brownmillerite Sr₂In₂O₅ | r2SCAN meta-GGA | mean Bader basin volume (Sr) 16.9 Å³ | mean Bader basin volume (In) 13.6 Å³ | mean Bader basin volume (O) 15.8 Å³
tetragonal rubidium mercury chloride (Rb₃HgCl₅) (I4/mcm) | r2SCAN+rVV10 | mean Bader basin volume (Rb) 27.4 Å³ | mean Bader basin volume (Hg) 23.9 Å³ | mean Bader basin volume (Cl) 33.9 Å³